At the GGA-PBE level, the RuIr2(0001) surface in P-3m1, #164 (20.1 Å thin film) shows a WF of 5.27 eV.

At the r²SCAN level, a (11-20) film of CrNbC2 (about 7 Å thick (on the ordered crystal's own axes), with Al for the outermost Cr) (remark: doubtful) shows a WF of 3.84 eV.